DFT results

crystal & space group & functional & result \\
\hline
SrV4O10 & P-1 & r2SCAN, Reuss's bound at 300 K & Reuss bulk modulus at 300 K by r2SCAN 88.4 GPa \\
rhombohedral Lu$_{6}$WO$_{12}$ & R$\bar{3}$ & r2SCAN, of the electrons alone, at long wavelengths & birefringence 0.046; refractive index 2.092 \\
hexagonal LiHg$_{3}$(20$\bar{2}$1) & P6$_{3}$/mmc & r2SCAN meta-GGA & surface energy 0.4 J/m² \\
Bi2SnS4 & R-3m & HSE06 hybrid DFT & calculated least direct gap 1.04 eV \\